{"formula": "strontium lutetium oxide Sr3Lu4O9", "sg": "No. 146", "xc": "DFT-r2SCAN", "hole effective mass (harmonic mean over directions) [m0]": 1.310}
{"formula": "cesium cadmium sulfide Cs2CdS2", "sg": "No. 72", "xc": "DFT-PBEsol", "remark": "doubtful", "hole effective mass (harmonic mean over directions) [m0]": 1.792}
{"formula": "cadmium gold fluoride CdAu2F8", "sg": "No. 12", "xc": "BEEF-vdW", "remark": "doubtful", "hole effective mass (harmonic mean over directions) [m0]": 3.970}
{"formula": "hafnium tin platinum sulfide HfSnPtS6", "sg": "No. 156", "xc": "rVV10", "hole effective mass (harmonic mean over directions) [m0]": 1.324, "G_VRH [GPa]": 25.70, "Young's modulus E in the Hill approximation [GPa]": 64.23, "c11 [GPa]": 144.8, "c12 [GPa]": 37.03}
{"formula": "strontium lead telluride Sr4PbTe5", "sg": "No. 139", "xc": "optB88-vdW", "hole effective mass (harmonic mean over directions) [m0]": 0.227}
{"formula": "indium gallium aluminum antimonide InGaAl2Sb4", "sg": "No. 156", "xc": "DFT-r2SCAN", "remark": "doubtful: the gap is so narrow that the bands may be inverted", "hole effective mass (harmonic mean over directions) [m0]": 0.122}
{"formula": "As4O2Se3S", "sg": "No. 1", "xc": "PBEsol+D3(BJ)", "remark": "doubtful: this method may have relaxed the cell to another structure than the given one", "hole effective mass (harmonic mean over directions) [m0]": 0.128}
{"formula": "Rb4Li4Te3Se", "sg": "No. 107", "xc": "WC", "remark": "doubtful", "hole effective mass (harmonic mean over directions) [m0]": 0.806}
{"formula": "Sr4MgTe5", "sg": "R-3m", "xc": "DFT-r2SCAN", "hole effective mass (harmonic mean over directions) [m0]": 0.445}
{"formula": "GeAlGaO4", "sg": "Cc", "xc": "AM05", "hole effective mass (harmonic mean over directions) [m0]": 2.063}
{"formula": "CaZrO3 (calcium zirconate)", "sg": "No. 63", "xc": "DFT (LDA)", "hole effective mass (harmonic mean over directions) [m0]": 0.944}
{"formula": "In2Al5P7", "sg": "R3m", "xc": "GAM", "hole effective mass (harmonic mean over directions) [m0]": 0.478}
{"formula": "K2O", "sg": "Pnma", "xc": "DFT-PBEsol", "hole effective mass (harmonic mean over directions) [m0]": 3.237, "G_VRH [GPa]": 12.77, "Young's modulus E in the Hill approximation [GPa]": 32.87, "Hill-averaged Poisson ratio": 0.287, "polycrystalline longitudinal elastic wave velocity vl [km/s]": 4.017}
{"formula": "FrAg3S2", "sg": "P-3m1", "xc": "DFT-r2SCAN", "hole effective mass (harmonic mean over directions) [m0]": 0.642}
{"formula": "PbSi5C6", "sg": "Pmm2", "xc": "TASK", "hole effective mass (harmonic mean over directions) [m0]": 0.647}
{"formula": "indium aluminum phosphide In3Al4P7", "sg": "No. 160", "xc": "DFT-PBEsol", "hole effective mass (harmonic mean over directions) [m0]": 0.281, "G_VRH [GPa]": 38.87, "Young's modulus E in the Hill approximation [GPa]": 99.87, "c11 [GPa]": 136.4, "c12 [GPa]": 51.33}
{"formula": "ZnCd3In2P2N8", "sg": "P1", "xc": "WC", "hole effective mass (harmonic mean over directions) [m0]": 1.003}
{"formula": "barium palladium platinum telluride Ba4Pd3PtTe4", "sg": "No. 5", "xc": "HISS", "hole effective mass (harmonic mean over directions) [m0]": 0.310, "alloy formation enthalpy from the I41md parent compounds BaPdTe and BaPtTe [meV per atom]": 0.785}
{"formula": "In3GaSe2S2", "sg": "No. 8", "xc": "rVV10", "hole effective mass (harmonic mean over directions) [m0]": 0.364, "G_VRH [GPa]": 16.51, "Young's modulus E in the Hill approximation [GPa]": 41.78, "Hill-averaged Poisson ratio": 0.265}
{"formula": "ZrPbO4", "sg": "Cmmm", "xc": "DFT-r2SCAN", "hole effective mass (harmonic mean over directions) [m0]": 1.863}
{"formula": "hafnium niobium vanadium sulfide Hf2NbV5S12", "sg": "No. 1", "xc": "r²SCAN-L", "remark": "doubtful", "hole effective mass (harmonic mean over directions) [m0]": 3.953}
{"formula": "Ca2Zn2SeS3", "sg": "No. 5", "xc": "BEEF-vdW", "hole effective mass (harmonic mean over directions) [m0]": 0.873}
{"formula": "magnesium mercury sulfide MgHgS2", "sg": "No. 156", "xc": "DFT-PBEsol", "hole effective mass (harmonic mean over directions) [m0]": 0.251, "G_VRH [GPa]": 16.29, "Young's modulus E in the Hill approximation [GPa]": 44.71, "c11 [GPa]": 82.60, "c12 [GPa]": 51.23}
{"formula": "GaAl2BN4", "sg": "No. 6", "xc": "DFT-r2SCAN", "remark": "doubtful", "hole effective mass (harmonic mean over directions) [m0]": 0.762}
{"formula": "francium sodium indium fluoride Fr2NaInF6", "sg": "No. 225", "xc": "DFT-PBEsol", "remark": "doubtful", "hole effective mass (harmonic mean over directions) [m0]": 1.919}
{"formula": "hafnium platinum sulfide Hf2PtS6", "sg": "No. 164", "xc": "DFT (LDA)", "hole effective mass (harmonic mean over directions) [m0]": 1.071}
{"formula": "yttrium silver sulfide YAgS2", "sg": "No. 10", "xc": "DFT (LDA)", "hole effective mass (harmonic mean over directions) [m0]": 0.405}
{"formula": "BaSrFeTaO6", "sg": "No. 216", "xc": "AK13", "remark": "not the ground state; doubtful", "hole effective mass (harmonic mean over directions) [m0]": 0.712}
{"formula": "cesium potassium sulfide CsKS", "sg": "No. 166", "xc": "DFT-PBEsol", "hole effective mass (harmonic mean over directions) [m0]": 2.981, "G_VRH [GPa]": 7.80, "Young's modulus E in the Hill approximation [GPa]": 20.33, "c11 [GPa]": 26.32, "c12 [GPa]": 11.93}
{"formula": "barium indium antimonide BaInSb", "sg": "No. 156", "xc": "DFT-PBEsol", "hole effective mass (harmonic mean over directions) [m0]": 0.202, "G_VRH [GPa]": 15.34, "Young's modulus E in the Hill approximation [GPa]": 39.84, "c11 [GPa]": 62.77, "c12 [GPa]": 22.69}
{"formula": "Ba2GaNbO6", "sg": "Fm-3m", "xc": "DFT-r2SCAN", "remark": "doubtful", "hole effective mass (harmonic mean over directions) [m0]": 1.320}
{"formula": "CsNaLi4AsP", "sg": "No. 25", "xc": "DFT-PBEsol", "remark": "doubtful", "hole effective mass (harmonic mean over directions) [m0]": 0.396}